{"compound": "AlAs₃In₂", "space_group": "P3m1", "method": "HSE06", "calculated electronic band gap [eV]": 1.01}
{"compound": "V2NAs", "space_group": "P63/mmc", "method": "TPSS", "ΔHf [eV per atom]": -0.79}
{"compound": "AlAs₂Ga₂N", "space_group": "Cm", "method": "r2SCAN", "N(E) within ~0.4 eV of EF [states/eV per atom]": 0.027}
{"compound": "B2AsP", "space_group": "P-4m2", "method": "HISS", "atomic volume [Å3/atom]": 12.4}